Calculated properties

DFT-r2SCAN gives the surface W vacancy on C11b WSi2(112) with Si termination (lowest-energy surface reconstruction found within the (1×1) cell) (remark: not checked against measurements; its lowest form is Si vacancy plus W vacancy plus Si adatom; a lower path may exist; may depend on the cell's size; this form of the face wouldn't be stable in equilibrium) a magnitude of the imaginary frequency at the saddle point, across [11-1] of 2.2 THz.